Computed values

We ran r²SCAN on Au migration by the interstitial mechanism in Mo2N (I41/amd) and found that its net Bader charge of the Au atom in the transition state is -0.97 e, its μ(Au) at the transition state is 0.0 μ_B, its defect relaxation volume in the saddle-point configuration is 26.0 Å³, its nearest gold-molybdenum distance at the transition state is 2.34 Å and its nearest gold-nitrogen distance at the transition state is 2.78 Å. When an Au atom inserted into amorphous Ti42C17N41 (geometry-optimized from the largest cavities, site average) is calculated with r²SCAN (remark: a learned potential made the glass), the net atomic charge of Au at its resting site from Bader analysis is -0.24 e, the Bader volume of Au at rest is 22.2 Å³, the magnetic moment of Au at rest is 0.0 μ_B and the minimum interatomic distance to Au at its resting site is 2.21 Å.